Computed values

| Formula | Space group | Theory | Shear modulus of elasticity [GPa] | E [GPa] | Poisson's ratio ν | Density [g/cm³] | K [GPa] | Universal anisotropy index A^U |
|---|---|---|---|---|---|---|---|---|
| YPdAuSn | #216 | DFT (r2SCAN) | 16.8 | 47.8 | 0.43 | 10.5 | 108 | 3.0 |
| KMgIrH6 | #149 | DFT (r2SCAN) | 16.6 | 43.0 | 0.29 | 3.82 | 31.7 | 1.9 |